{"compound": "gas-phase formation of Si(CH3)3(NHNH2) and HCl from SiCl(CH3)3 and N2H4 by protonolysis", "method": "PBE0-D3(BJ)//ωB97X-D3(BJ)", "remark": "the same calculation in ωB97M-V missed its lab check on activation energies", "enthalpy of the singlet transition state relative to the separated reactants at 298 K [kJ mol⁻¹]": 65.5}
{"compound": "gaseous SiH2(NHMe2)", "system": "name: (dimethylamine)dihydridosilicon", "method": "ωB97X-D3(BJ)", "Si–H distance (center to ligand) [angstrom]": 1.529, "Si-N internuclear distance [angstrom]": 2.005, "H–Si–H valence angle [deg]": 94, "∠H–Si–N [deg]": 89}
{"compound": "amorphous InGaZnO4 of low density (5.53 g/cm³)", "system": "In atom (neighbours O at 2.03, 2.14, 2.14 and 2.27 Å; H at 1.87 Å; nearest metal Zn at 3.19 Å; 1.87 Å from the defect) at an O vacancy holding one H (charge 0; as H on metal; the missing O was bonded to 2 In and 1 Zn; nearest metals Zn at 1.9 Å, In at 2.2 Å, In at 2.2 Å, In at 3.2 Å and Zn at 3.2 Å)", "method": "LAK on r2SCAN geometries", "remark": "a learned potential made the glass; it may ionize in a larger cell; this form is never the stable one in HSE06", "s-orbital spin population in the atom's PAW sphere [electrons]": 0.005, "p-orbital spin population in the atom's PAW sphere [electrons]": 0.010, "l = 2 spin population in the atom's PAW augmentation sphere [electrons]": 0.001}
{"compound": "gas-phase dissociative electron attachment e⁻ + PH2(OtBu) → PH(OtBu)⁻ + H", "method": "ωB97M-V//ωB97X-D3(BJ)", "remark": "not checked against measurements", "0 K thermochemical threshold energy [eV]": 2.43}
{"compound": "Mg at the Σ9 (114)[1-10] symmetric tilt grain boundary in bcc Mo", "system": "one solute atom per 0.84 nm²", "method": "PBEsol", "remark": "only its sign in r2SCAN was checked against measurements", "change in ideal work of separation per segregant atom, Rice-Wang thermodynamic model, segregant at its most favourable site on either fracture surface (negative if embrittling) [eV]": -1.06}
{"compound": "CuAu-ordered AlGaAs2", "space_group": "P-4m2", "system": "substitutional Pb on the Al site, ordered alloy", "method": "DD-RSH-CAM", "remark": "this method missed its lab check on levels", "zero-phonon line energy E_ZPL for capture of a hole by the defect with charge 0 [eV]": 1.56, "Franck–Condon shift for hole capture at charge 0 [eV]": 0.21, "avg. phonon energy (h⁺ capture at q = 0) [meV]": 27, "lower-bound estimate of the Huang–Rhys parameter S for hole trapping in charge state 0": 7.8, "classical barrier for nonradiative hole capture in charge state 0 [eV]": 2.20, "free-to-bound emission peak (radiative hole capture, initial q = 0) [eV]": 1.35}
{"compound": "rhenium", "space_group": "P6_3/mmc", "system": "Cu at a substitutional site", "method": "optB86b-vdW on r2SCAN geometries", "remark": "not checked against measurements", "impurity formation energy of Cu with μ_Cu = E_bulk(Cu) [eV]": 0.79}
{"compound": "titanium trialuminide(001) surface", "space_group": "I4/mmm", "system": "outer planes as cut: AlTi/Al2/AlTi/Al2 at depths of 0.0/2.2/4.3/6.5 Å, axes: 3.8 × 3.8 × 8.6 Å", "method": "r2SCAN+rVV10//rev-vdW-DF2", "remark": "not checked against measurements", "surface energy σ (at mid-range chemical potentials) [J/m^2]": 2.54}
{"compound": "Si0.5Ge0.5(100) (2×1) reconstruction with one Cl on each atom of the dimers", "system": "etch step (*Si)SiCl3 + HCl(g) → *SiH + SiCl4(g) (HCl breaking the last Si-Si back bond; once the site has reacted with 2 HCl), 1.22 nm² slab cell", "method": "r2SCAN+rVV10", "remark": "not checked against measurements; includes the strain of a crowded layer; one random arrangement of the alloy", "reactant adsorption energy before reaction (negative means binding) [eV]": -0.18, "net reaction energy including product desorption, relative to the separated reactants [eV]": -1.52, "energy of reaction from the isolated reactants to the adsorbed products, without desorption [eV]": -1.93, "desorption energy (E_des) of the gas-phase product [eV]": 0.41}
{"compound": "silicon substituting for gallium together with added hydrogen near the amorphous Al2O3/amorphous InGa3Zn2O8 interface", "system": "within non-crystalline InGa3Zn2O8, 2.0 Å from interface no. 1", "method": "HSE06", "remark": "one site in one model; shallow levels aren't counted; the passivant doesn't stay bonded at the defect; its depth differs with its charge", "q for E_VBM ≤ EF ≤ E_CBM in a-InGa3Zn2O8 [e]": 2}
{"compound": "the aqueous cleavage of the Si-O bond of Si(OH)3-OSi(OH)3 (a cluster model of SiO2) by HF2⁻", "system": "3 further explicit waters, etchant at 1 mol/L, associative path", "method": "B3LYP-D4/C-PCM", "remark": "this method missed its lab check", "Gibbs free energy rise ΔG (25 °C, between the two barrier-defining points of ωB97M-V) [kJ mol⁻¹]": 53.8}
{"compound": "180° domain wall on the (11-20) plane in wurtzite Al0.667Ga0.333N", "system": "armchair inversion domain boundary, single random configuration of 240 sites", "method": "PBEsol on r2SCAN+rVV10 geometries", "remark": "not checked against measurements", "domain wall formation energy (DWE) [mJ/m²]": 321, "mean ΔEDW,mig (flat wall, single step) [mJ/m²]": 293}
{"compound": "near-interface Si dangling bond with two O and one Si back-bonds at SiO2 on Si(001) (model 2)", "system": "0.9 Å into the amorphous SiO2 from interface 1, total charge +1, reaction: Si-H + H in a bond of the channel → bare Si + H2", "method": "HSE06", "remark": "one path at one site in one model; the bonds that change differ from those named; this method missed its lab check", "initial-state energy EIS referenced to an isolated neutral DB, H2(g) and a hole at the silicon valence band edge [eV]": -0.71, "energy at the top of the reaction barrier, taking an isolated uncharged dangling bond plus free H2 plus a hole at the silicon valence-band top as zero [eV]": 0.69}
{"compound": "zinc blende GaN", "system": "fully relaxed cell", "method": "r2SCAN+rVV10", "cell volume per cation [Å^3]": 22.62}
{"compound": "additional C atom in a-W2N", "system": "in one cell, at the most stable site, with nearby atoms W 2.12, W 2.14, W 2.16, W 2.17, W 2.18, W 2.19 Å away", "method": "r²SCAN", "remark": "a learned potential made the glass", "vibration frequency of the softest of the three carbon modes in a static host [cm⁻¹]": 557, "vibrational wavenumber of C in the frozen host (intermediate of three modes) [cm⁻¹]": 607, "frequency of the highest of three localized C vibrations with the host held fixed [cm⁻¹]": 645}
{"compound": "head-to-tail 90° (101) domain wall in tetragonal PbTiO3 containing a substitutional F_O defect", "system": "q = +1, defect at (x, y, z) = (0, 0.5, 0.5) in the nonpolar parent cell, 1 defect/89 Å² of DW", "method": "r2SCAN+rVV10", "min. F bond length (most stable DW site) [angstrom]": 1.98, "F Bader charge at the energetically favored wall site [e]": -0.80, "shortest bond length of F in the energetically favoured domain [angstrom]": 1.98, "AIM charge of F (Bader partitioning) in the domain of lowest energy [e]": -0.80}
{"compound": "CuAl2", "space_group": "I4/mcm", "system": "H migration by the interstitial mechanism", "method": "r²SCAN", "remark": "not checked against measurements; in at least one functional the barrier is too small to resolve", "migration energy Em along [001] excluding zero-point energy [eV]": 0.08, "zero-point-corrected activation energy for migration in the [001] direction [eV]": 0.02}
{"compound": "bare (100) face of TiN", "system": "reaction Ru(chd)(CO)3 → C9H7O3Ru* + H* (by C-H scission, on the surface's metal atoms; Ru(chd)(CO)3 = tricarbonyl(1,3-cyclohexadiene)ruthenium) at a full inhibitor layer of butanal (bound by butanal → C4H7O* + ½ H2; 5.6 per nm²), less one molecule per cell,, supercell area 1.78 nm², p_gas = 10 Pa", "method": "transition-state theory on optB88-vdW//r2SCAN+rVV10", "remark": "not checked against measurements; a product has no bond to the surface, and might desorb; its electronic state is in doubt; with estimated vibrations", "lg(k_rev/s⁻¹), T = 250 °C": 10.0}
{"compound": "product complex of the gas-phase reaction Hf(N(CH3)2)4 + Si(OH)(NH2)3 → Hf(OSi(NH2)3)(N(CH3)2)3 + HN(CH3)2", "system": "singlet; second reactant: a molecular model of a silanol on nitride; surface modeled: silicon nitride", "method": "ωB97X-D3(BJ)", "molar entropy at 298 K and 1 bar referenced to the isolated reactants [J/(mol K)]": -234.8, "d(Hf–Si) of the additional bond between the reactants [angstrom]": 2.92, "bond order (Mayer) of the additional Hf···Si bonding interaction between the reactants": 0.12, "d(Hf–N) of the additional bond between the reactants [angstrom]": 2.49, "bond order (Mayer) of the additional Hf···N bonding interaction between the reactants": 0.40, "Σq_Hirshfeld (atoms of reactant 1) [e]": 0.05}
{"compound": "electron-impact cracking of TiFCl3 gas to TiFCl2⁺ + Cl + 2e⁻", "method": "CCSD(T)//ωB97X-D3(BJ)", "remark": "not checked against measurements; some of this molecule's thresholds have a large triples correction", "0 K thermochemical threshold energy [eV]": 13.03}
{"compound": "pristine (0001) face of the α polymorph of Al2O3", "system": "ordered monolayer of the thiol C11H25NS (R-SH → RS* + H*, R = 11-aminoundecyl, H* on a surface anion), Γ = 2.56 molecules nm⁻², 1/cell", "method": "optB88-vdW on rev-vdW-DF2 geometries", "remark": "not checked against measurements", "reaction energy per molecule relative to the uncoated surface and gas-phase molecules (negative = favorable) [eV]": -2.78}
{"compound": "β-Ga2O3", "space_group": "C2/m", "system": "Zn on Ga's site, charge 0, spin 1/2, on the Ga site with 4 O at a mean 1.84 Å, about Cs symmetry, nucleus: Ga with 6 O at 1.88 to 2.10 Å, 4.35 Å from the atom with the most spin, mean of 2 alike", "method": "DD-PBE0 on HSE06 geometries", "remark": "the sign means little, as η is near 1", "e²qQ/h for ⁶⁹Ga [MHz]": 16.5}
{"compound": "gaseous Rh(O2CH)2", "system": "name: bis(formato)rhodium", "method": "ωB97M-V without VV10//ωB97X-D3(BJ)", "remark": "not checked against measurements", "mean static electronic polarisability [Å^3]": 9.62}
{"compound": "amorphous In-Ga-Zn-O (In:Ga:Zn = 2:2:1)", "system": "In atom (bonded to 5 O at 2.07 to 2.25 Å), defect-free, melt-quenched sample 1", "method": "r2SCAN with semicore states", "remark": "such values missed their lab check, which had only other elements; a learned potential made the glass", "quadrupole coupling constant C_Q of ¹¹⁵In [MHz]": 349}
{"compound": "aqueous cleavage of the Ge-O bond of GeF3-OSiH3 (a cluster model of SiGe's oxide) by H2O2 (keeping its O-O bond)", "system": "associative pathway, 3 additional explicit waters, etchant concentration 1 mol/L", "method": "ωB97M-V/SMD//B3LYP-D4", "remark": "this method missed its lab check; the change with temperature is unreliable", "Gibbs free energy barrier at 80 °C (largest rise from the reactants or any preceding minimum, including off-path minima) [kJ mol⁻¹]": 52.6, "per-bond log10 TST rate (rate in s⁻¹) for 1 M etchant at T = 80 °C": 5.1}
{"compound": "Si–C bond cleavage in the SiC or SiCO cluster model Si(OH)3-CH2SiH3 by HF in aqueous solution", "system": "reactants plus 4 explicit H2O, etchant conc. 1 M, dissociative mechanism", "method": "ωB97M-V/SMD//B3LYP-D4", "remark": "this method missed its lab check", "gas-phase electronic energy component of the Gibbs free energy of activation at 25 °C [kJ mol⁻¹]": 92.6, "solvation contribution to the Gibbs free energy of activation (implicit solvent, 25 °C) [kJ mol⁻¹]": 13.3, "zero-point vibrational energy (ZPVE) contribution to the Gibbs energy of activation at 25 °C [kJ mol⁻¹]": 2.1, "thermal contribution to the activation enthalpy (excluding zero-point energy) at 25 °C [kJ mol⁻¹]": -0.7, "entropic barrier −TΔS‡ at 25 °C [kJ mol⁻¹]": 52.9}
{"compound": "pristine monoclinic ZrO2(-111)", "system": "reaction Zr* + TiCl4(g) → [1 Ti in Zr's place]* + ZrCl4(g) at a top Zr atom (originally bonded to 6 O), 1.33 nm² slab cell", "method": "rev-vdW-DF2//r2SCAN+rVV10", "remark": "not checked against measurements", "ΔE_rxn of the conversion [eV]": 0.68}
{"compound": "Mn segregated to the coincidence interface between Cu(111) and C-terminated 3C-SiC(-1-1-1)", "system": "solute occupying the most compressed Cu site, one per 0.72 nm², surface cells matched 13:9, rotated by 13.9°, SiC strained -1.4% and -1.4%", "method": "r²SCAN", "remark": "not checked against measurements; an idealized interface, with no sites tried inside the SiC", "solute binding energy relative to a substitutional site in bulk Cu, negative if bound [eV]": -0.21}
{"compound": "monoclinic (P21/c) Hf0.5Zr0.5O2 with Gd on 6.25% and Sc on 6.25% of cation sites and compensating vacancies on 3.12% of O sites", "system": "cell and ions relaxed to zero stress, single Hf14Zr14Gd2Sc2O62 SQS cell", "method": "r2SCAN+rVV10", "mean static relative permittivity at constant strain": 18.0, "minimum principal static dielectric constant (clamped, constant strain)": 15.3, "intermediate principal static dielectric constant (strain-clamped)": 18.5, "highest principal static relative permittivity at constant strain": 20.2}
{"compound": "Gd in place of Hf at the 180° domain wall on (110) in polar orthorhombic (Pca21) Hf0.5Zr0.5O2", "system": "with the tetragonal pattern reversed and the polar layers in register, cations ordered in planes that alternate along c, charge -1, defect at (0.5, 0.5, 0) of the non-polar parent's cell, one defect per 74 Å² of wall, wall moving with oxygen crossing the cation plane", "method": "LDA on r2SCAN+rVV10 geometries", "remark": "not checked against measurements; depends on the cell's width; uncorrected for its images' field, which can attract the wall", "easier-direction activation barrier for a domain-wall step across the defect [eV]": 0.171, "activation energy for the domain wall to step through the defect (harder direction) [eV]": 0.412, "overall migration barrier of the domain wall past the defect in the easier direction [eV]": 0.424, "overall activation energy for the domain wall to cross the defect, harder direction [eV]": 0.467}
{"compound": "surface decomposition of CH2N* to CH2* + N* on the Al termination of Al3Ta(110)", "method": "rev-vdW-DF2", "remark": "this method missed its lab check", "activation energy from the adsorbed reactant [eV]": 1.22}
{"compound": "the gas-phase dissociative electron attachment e⁻ + MoO2(OMe) → MoO2 + OCH3⁻", "method": "r2SCAN-D4//ωB97X-D3(BJ)", "remark": "not checked against measurements", "0 K thermochemical threshold energy [eV]": 2.96}